DFT results

Task: estimate the r2SCAN+rVV10 result for B₂CTa₃ in No. 65 (partner: Al(001)).
Answer: DFT (r2SCAN+rVV10) work of adhesion to the aluminum (001) surface 2.50 J/m2, Wad/W_coh with Al(001) (r²SCAN+rVV10) 1.02 and Al(001) interface energy σ_int from r2SCAN+rVV10 0.88 J/m2

Q: What does r2SCAN+rVV10 give for Ca₂GeHfO₆ in No. 36?
A: The DFT (r2SCAN+rVV10) work of adhesion to the aluminum (001) surface is 0.85 J/m2, the Al(001) interface energy σ_int from r2SCAN+rVV10 is 1.38 J/m2 and the Wad/W_coh with Al(001) (r²SCAN+rVV10) is 0.35.